A (110)-oriented surface of Fe-Pt-Ni compound FePt2Ni (Pmmm) (4.3 Å thick film) was studied in optB88-vdW (remark: doubtful: it includes the strain energy of another functional's geometry), where its surface formation energy equals 2.06 J m-2.
Within PBE+D3, the Al3PAs2 (11-20) surface (P3m1) (6.0 Å thick film) (remark: doubtful: it includes the strain energy of another functional's geometry) is found to have a surface formation energy of 1.03 J m-2.
Within DFT-PBE, the hexagonal indium mononitride (10-10) surface (12.4 Å thick film) is found to have a surface formation energy of 1.19 J m-2.
Within PET-OMAD-S (machine-learned potential), the (010) surface of NbPt2 (Immm) (5.9 Å film) is found to have a surface formation energy of 2.83 J m-2.
The (100) surface of Sc5AlN6 (C2/m) (20.1 Å film) was studied in DFT-PBEsol (remark: doubtful: it includes the strain energy of another functional's geometry), where its surface formation energy equals 1.25 J m-2.
Experimentally, Y2O3 (cubic, Ia-3) has a mean surface energy of 1.66 J/m² (surface enthalpy). A (010)-oriented surface of yttrium sesquioxide (Y2O3) (Pbcn) (11.6 Å thick film) was studied in rSCAN (remark: doubtful: it includes the strain energy of another functional's geometry), where its surface formation energy equals 1.59 J m-2.
the B4 magnesium selenide (10-10) surface (7.3 Å thick film) was studied in PET-MAD-S 1.6 (machine-learned potential), where its surface formation energy equals 0.48 J m-2.
the Ge3Si6C (010) surface (Cm) (5.6 Å thick film) was studied in DFT-PBE (remark: doubtful: it includes the strain energy of another functional's geometry), where its surface formation energy equals 1.27 J m-2.